Within HSE06-D3(BJ)//r2SCAN+rVV10 with a ωB97M-V cluster correction, the reaction O-Zr(C5H5)(NMe2)(OH)* + H2O → O-Zr(C5H5)(OH)2* + HNMe2 (co-reactant's ligand exchange; following O-H* + ZrCp(NMe2)3 → O-Zr(C5H5)(NMe2)2* + HNMe2 and then O-Zr(C5H5)(NMe2)2* + H2O → O-Zr(C5H5)(NMe2)(OH)* + HNMe2; the grafted Zr is bonded to one O of the surface) on hydroxylated α-cristobalite SiO2(101) (single silanols, 4.9 OH/nm²) (in-plane supercell area of 1.63 nm²) (remark: r2SCAN+rVV10 missed its lab check on barriers) is found to have a ΔE‡ relative to the adsorbed reactants of 0.41 eV, an energy of the transition state with respect to the infinitely separated reactants of -0.30 eV, a reverse activation barrier Ea,r with respect to the adsorbed products of 1.11 eV and an overall Ea (max. rise from any state to a later state, incl. desorption) of 0.86 eV.